When a (100) slab of YRh3P (I4mm) (t_film = 5.9 Å) is calculated with HSE06, the E_vac − E_F is 4.20 eV.
We ran BEEF-vdW on the (100) surface of CaCu9Cd2 (P4/mbm) (12.4 Å film) and found that its E_vac − E_F is 4.53 eV.
We ran OFR2 on the (110) surface of V2MoSi (Ama2) (9.6 Å film) and found that its E_vac − E_F is 4.06 eV.
When P replacing Se (P_Se) (site 4 of 4) in a sheet of Zr3TaSe8 (6.25% P substitution) is calculated with PBEsol, the E_vac − E_F is 5.17 eV.
We ran r2SCAN on a (11-20) slab of Hf2TiVN4 (R-3m) (t_film = 7.7 Å) (remark: doubtful) and found that its E_vac − E_F is 3.54 eV.
When a (11-20) slab of LaGa2Si2 (P-3m1) (t_film = 12.8 Å) is calculated with PBEsol, the E_vac − E_F is 3.81 eV.
We ran r²SCAN+SOC on a (110) slab of Ba3MgAg2 (P4/mmm) (t_film = 5.7 Å) and found that its E_vac − E_F is 2.21 eV.
We ran TM on the (100) surface of SnHgS2 (P-1) (11.2 Å film) and found that its E_vac − E_F is 5.05 eV.
When a 2D sheet of HfZr2NbS8 (C2/m) (layer count 1) is calculated with LDA, the E_vac − E_F is 5.75 eV.
We ran r2SCAN on the (110) surface of MgHfPtPd (F-43m) (11.4 Å film) and found that its E_vac − E_F is 4.08 eV.
When the (110) surface of Hf3Zr2CN4 (I4mm) (4.5 Å film) is calculated with HSE06, the E_vac − E_F is 2.69 eV.
We ran PBEsol on a (100) slab of ZrNiGe (P4/nmm) (t_film = 13.3 Å) and found that its E_vac − E_F is 4.01 eV.
We ran r2SCAN on a (001) slab of TiGa2 (I41/amd) (t_film = 12.1 Å) and found that its E_vac − E_F is 4.10 eV.
When a (010) slab of PtNi2Cu3 (Cm) (t_film = 3.9 Å) is calculated with PBEsol, the E_vac − E_F is 4.79 eV.
We ran r2SCAN on a (11-20) slab of cobalt(II) oxide (P63mc) (t_film = 8.6 Å) (remark: not the ground state; doubtful) and found that its E_vac − E_F is 5.13 eV. As measured, CoO (Fm-3m) has a work function of 4.6 eV (photoemission spectroscopy).
When a (10-10) slab of SrAu2In (P63/mmc) (t_film = 4.1 Å) is calculated with r2SCAN, the E_vac − E_F is 3.26 eV.